First-principles data

Electron transport in Ca(N3)2 (Fddd) was studied in HSE06+SOC, where its thermopower at 600 K for a doping level of 1e+18 cm⁻³ equals -582 uV/K, its thermopower at 600 K for a doping level of 1e+19 cm⁻³ equals -385 uV/K, its thermopower at 600 K for a doping level of 1e+20 cm⁻³ equals -200 uV/K and its thermopower at 600 K for a doping level of 1e+21 cm⁻³ equals -89 uV/K.

Free holes in Rb6OBr4 (R-3c) was studied in r2SCAN+SOC (remark: The holes are so heavy that they may hop rather than move in bands, which the calculation assumes), where its thermopower at 600 K for a doping level of 1e+18 cm⁻³ equals 815 uV/K, its thermopower at 600 K for a doping level of 1e+19 cm⁻³ equals 617 uV/K, its thermopower at 600 K for a doping level of 1e+20 cm⁻³ equals 418 uV/K and its thermopower at 600 K for a doping level of 1e+21 cm⁻³ equals 215 uV/K.

Within HSE06+SOC, free holes in PtSe4 (P21/c) is found to have a thermopower at 600 K for a doping level of 1e+18 cm⁻³ of -14 uV/K, a thermopower at 600 K for a doping level of 1e+19 cm⁻³ of -10 uV/K, a thermopower at 600 K for a doping level of 1e+20 cm⁻³ of 21 uV/K and a thermopower at 600 K for a doping level of 1e+21 cm⁻³ of 54 uV/K.

Electron transport in Zr2Pd2InBi (I-42d) was studied in r2SCAN+SOC (remark: The undoped crystal's own electrons and holes change the coefficient by 10 μV/K or more up to 10¹⁹ per cm³ at 600 K and up to 10²⁰ at 900 K, and the second set's often at heavier doping and lower temperature too. Those values hang on the gap, and on giving electrons and holes the same relaxation time. HSE06 gives these bands a gap of 0.56 eV), where its thermopower at 600 K for a doping level of 1e+18 cm⁻³ equals -256 uV/K, its thermopower at 600 K for a doping level of 1e+19 cm⁻³ equals -425 uV/K, its thermopower at 600 K for a doping level of 1e+20 cm⁻³ equals -255 uV/K and its thermopower at 600 K for a doping level of 1e+21 cm⁻³ equals -89 uV/K.